Formula; Symmetry; System; Method; Remark; Result
monoclinic Bi3TeSe3; No. 11; -; MACE-MPA-0 (machine-learned potential); doubtful: it relaxed to a cell whose proportions differ from the given one's by over 8%; volume 34 Å³ per atom
Rb3LuF6; C2/m; (010) surface, 6.6 Å film; HISS; -; electron affinity 1.1 eV
trigonal Nb4V2CN5; No. 156; neutral carbon vacancy (Vac_C), 48-site supercell; r2SCAN; -; "mean outward shift of the defect site's first shell of neighbours 0.015 Å; largest shift of a host atom 0.021 Å"
monoclinic ZrPt2S2Se4; No. 8; ultrathin sheet, N = 4 layers; r²SCAN+D3(BJ); -; calculated smallest direct gap 1.042 eV
monoclinic Ba2Mg3Pt2; No. 12; (110) facet, 8.0 Å thick film; BEEF-vdW; -; work function 2.7 eV
trigonal Sn5Ge5Si2; No. 156; antimony substituting for germanium (SbGe) (site 1 of 5), 1/15 substitution; PBEsol; doubtful; substitution energy 0.5 eV
cubic GdPd2In; No. 225; -; r2SCAN; -; "density of states within about 0.2 eV of the Fermi level 0.517 states/eV per atom; mean Fermi velocity 6.581 10⁵ m/s; spin polarisation near the Fermi level -0.52 %; largest spin moment on one atom 6.837 μB"
orthorhombic OsCl4; No. 65; antimony substituting for osmium (SbOs), 1/6 substitution; r²SCAN+D3(BJ); -; "lattice constant a 8.068 Å; lattice constant b 8.326 Å; lattice constant c 3.635 Å; mean distance from the doped site to its 6 nearest neighbours 2.571 Å; change in volume per atom 3.088 %"
trigonal AcAuAsH; No. 156; lead substituting for gold (PbAu), 1/8 substitution; HSE06; doubtful: it includes the strain energy of another functional's geometry; substitution energy 3.0 eV
orthorhombic Zr5FePt2; No. 55; (100) facet, 3.6 Å thick film; r2SCAN; -; calculated band gap 0.0 eV
tetragonal Ni5Ga4Al; No. 123; (110) facet, 8.2 Å thick film; PBEsol; -; surface energy 1.4 J/m²
orthorhombic Cs2InCrI3Cl3; No. 42; -; HISS; doubtful: it includes the strain energy of another functional's geometry; energy of mixing from Cs2InCrCl6 and Cs2InCrI6 in the Fm-3m structure 17.05 meV/atom